First-principles data

We ran HISS on the (001) surface of Mn2Ni4Zn3 in C2/m, no. 12 (slab thickness = 14.7 Å) and found that its N(E) within ~0.2 eV of EF is 0.288 states/eV per atom, its spin polarization near the Fermi level is -16.89 % and its maximum spin magnetic moment on a single atom is 4.158 Bohr magnetons.
When Co3NiSe8 in C2/m is calculated with PBEsol+DMFT, the largest long-lived d-shell local moment in the paramagnetic state is 0.106 Bohr magnetons, the maximum short-time (τ = 0) d-shell moment is 1.360 Bohr magnetons and the quasiparticle mass renormalization is 1.129.
We ran r2SCAN+D3(BJ) on the (010) surface of HfAu5 in Cmmm, no. 65 (slab thickness = 12.0 Å) and found that its surface energy σ is 1.40 J m⁻².
When the (100) surface of Ta3Pd in Cmmm, no. 65 (slab thickness = 3.4 Å) is calculated with HSE12s, the work function φ is 4.32 eV.
We ran DFT-LDA on a neutral silicon-on-tin antisite (Si_Sn) in ordered Sn0.1Ge0.2Si0.7 in Imm2, no. 44 (50-atom supercell, elemental reference states) (remark: doubtful: it includes the strain energy of another functional's geometry) and found that its E_f is -0.23 eV.
When CuInSnTe3Se in P1, no. 1 is calculated with DFT (PBEsol), the ΔEf is -0.21 eV/atom.
When a neutral As-on-Ga antisite (site 3 of 3) in In4Ga3PAs6 in P1 (28-atom cell, from the pure elements) is calculated with WC (remark: doubtful: it includes the strain energy of another functional's geometry), the E_f is 1.88 eV.
When the (11-20) surface of Ca4N2BrI in R-3m, no. 166 (slab thickness = 5.6 Å) is calculated with HISS+SOC, the valence band maximum below the vacuum level is 3.66 eV.
When a neutral Si interstitial in Y4SiSbTe2 in P2/m (32-atom cell, from the pure elements) is calculated with PET-OMAD-S (machine-learned potential), the E_f is 1.80 eV.
We ran hybrid DFT (HSE06) on a neutral Hf interstitial in Hf4ZrC5 in I4/mmm (50-atom cell) and found that its N(E) within ~0.4 eV of EF is 0.119 states/eV per atom.
We ran DFT (PBEsol) on FeCo2AlC in P2/m and found that its N(E) within ~0.4 eV of EF is 0.821 states/eV per atom, its spin polarization near the Fermi level is -16.06 % and its maximum spin magnetic moment on a single atom is 0.377 Bohr magnetons.
Experimentally, TiO2 (phase not stated) has an electron affinity of 3.9 eV. When the (100) surface of ramsdellite-type TiO2 (slab thickness = 9.4 Å) is calculated with hybrid DFT (HSE06), the conduction band minimum below the vacuum level is 4.70 eV.
We ran DFT (r2SCAN) on a neutral ruthenium-on-zinc antisite (Ru_Zn) (site 4 of 4) in Ru2CuZn9 in P4/mmm, no. 123 (48 atoms/cell) and found that its average outward movement of the atoms coordinating the defect site is 0.003 Å and its largest displacement of a host atom is 0.127 Å.
When Al substituting for Ge in Sr2Cu3Ga4Ge in P-4m2 (1 in 4) is calculated with DFT (r2SCAN), the ΔE_sub is -0.21 eV.
When KAsF6 in R-3m, no. 166 is calculated with hybrid DFT (HSE06), the calculated E_gap is 8.09 eV.
We ran r2SCAN+D3(BJ)-ATM on Ti3Mo2Pt in P4/mmm, no. 123 and found that its N(E) within ~0.4 eV of EF is 0.935 states/eV per atom.
When MnRu7Si4 in Cc (far pair) is calculated with DFT (PBEsol), the d_min(Mn–Mn) is 4.295 Å.
We ran DFT-LDA on BaAgGa3 in I4mm, no. 107 and found that its N(E) within ~0.4 eV of EF is 0.437 states/eV per atom.
We ran DFT (PBEsol) on the (11-20) surface of NaScS2 in R-3m (7.4 Å film) and found that its conduction band minimum below the vacuum level is 3.18 eV.
When VIr2 in I41/amd, no. 141 is calculated with PET-OMat-S (machine-learned potential), the incompressibility is 291 GPa.
We ran DFT (PBEsol) on platinum replacing palladium (Pt_Pd) (10-fold site) in ordered PdGe0.5Si0.5 in P4mm, no. 99 (1-in-16 replacement) and found that its N(E) within ~0.4 eV of EF is 0.270 states/eV per atom.
We ran DFT (r2SCAN) on WRuNi2 in P4/mmm and found that its N(E) within ~0.4 eV of EF is 0.713 states/eV per atom, its GH is 134.5 GPa, its E_Hill is 349.1 GPa, its elastic constant C11 is 422.2 GPa, its elastic constant C12 is 263.2 GPa and its elastic constant C13 is 207.0 GPa.
We ran DFT (PBEsol) on rhodium replacing tantalum (Rh_Ta) in TaS2 in R-3m, no. 166 (1-in-8 replacement) and found that its N(E) within ~0.4 eV of EF is 0.439 states/eV per atom.
When the (100) surface of PuCu2Si2 in I4/mmm, no. 139 (slab thickness = 7.9 Å) is calculated with DFT (r2SCAN) (remark: not the ground state; doubtful: the cell isn't fully relaxed), the net magnetization is 1.10 μ_B/atom.
When Ti substituting for Mo (site 2 of 2) in Mo2Ir5Pt in Amm2 (1 in 8) is calculated with PET-OMAD-S (machine-learned potential), the ΔE_sub is -2.02 eV.
When a neutral Ga vacancy in MnCo2Ga4 in P4/mmm (28-atom cell) is calculated with DFT (PBEsol), the average outward movement of the atoms coordinating the defect site is -0.035 Å and the largest displacement of a host atom is 0.134 Å.
We ran WC on a (111) surface slab of Pt (roughly 9 Å in thickness, outermost Pt sites occupied by Pd) and found that its N(E) within ~0.2 eV of EF is 2.044 states/eV per atom.
When a neutral Te vacancy (next to 2 Hf and 1 Ta) in Hf2TaSe3Te3 in Cm (27-atom cell, from the pure elements) is calculated with HSE06+D3(BJ) (remark: doubtful: it includes the strain energy of another functional's geometry), the E_f is 3.25 eV.
When erbium replacing scandium (Er_Sc) in ordered Sc0.2Al0.8N in I-4m2, no. 119 (1-in-5 replacement) is calculated with DFT (PBEsol), the ΔE_sub is 1.28 eV.
When Cu2Co2TiSnSe8 in C2/m, no. 12 is calculated with PET-OMat-S (machine-learned potential) (remark: doubtful: the cell and its end members may not have kept one structure), the formation energy referenced to the Imma phases of CuCoSnSe4 and CuCoTiSe4 is 4.267 meV/atom.
We ran hybrid DFT (HSE06) on the (001) surface of VOF in P41212 (4.6 Å film) and found that its surface energy σ is 1.62 J m⁻².
When Ta5NbW6 in Immm, no. 71 is calculated with DFT-LDA (remark: doubtful: it includes the strain energy of another functional's geometry), the ΔEf is -0.09 eV/atom.